Calculated properties

Formula & System & Method & Remark & Result \\
\hline
reaction AlH(N(CH3)3)* → Al(N(CH3)3)* + H* on Al-terminated θ-CuAl2(001) & - & rev-vdW-DF2 & this method puts whole depositions too far uphill & reaction energy relative to isolated adsorbed species, without coadsorbate interactions 0.16 eV \\
atomic bromine on the bare Mo(110) surface & coverage 0.89 per nm² & rev-vdW-DF2 & - & closest bonding distance of adsorbate Br to surface Mo 2.65 angstrom \\